Al₃GaN₄ (#215)
functional: DFT-PBEsol
mixing energy relative to GaN and AlN in the F4̄3m structure: 1.138 meV atom⁻¹